DFT results

Ti2N2O (I4/mmm) was studied in hybrid DFT (HSE06), where its elastic stiffness coefficient c33 equals 283.7 GPa, its elastic stiffness coefficient c44 equals 31.75 GPa and its νH equals 0.373.
Within DFT (PBEsol), La₂RuSe (#123) is found to have an elastic stiffness coefficient c33 of 173.8 GPa, an elastic stiffness coefficient c44 of 28.10 GPa and a νH of 0.318.
Within DFT (PBEsol), RuAl₅ (#189) is found to have an elastic stiffness coefficient c33 of 251.4 GPa, an elastic stiffness coefficient c44 of 55.44 GPa, an unscreened plasma energy averaged over polarisation directions of 4.039 eV, a ħω_p,ab of 3.980 eV, a Drude ħω_p (c-axis component) of 4.153 eV and a product of resistivity and electron mean free path, averaged over directions of 16.78 10⁻¹⁶ Ω m².
Within hybrid DFT (HSE06), CaZr₂Ir₂ (#139) is found to have an elastic stiffness coefficient c33 of 198.7 GPa, an elastic stiffness coefficient c44 of 30.62 GPa, a νH of 0.381, a longitudinal wave velocity of the polycrystalline aggregate of 4.340 km s⁻¹, a transverse sound velocity vt of the polycrystalline aggregate of 1.905 km s⁻¹ and an elastic Debye temperature θD of 227.4 K.